Hg3S2Te in P3m1, No. 156 / GGA-PBE / theoretical gap between filled and empty levels 0.000 eV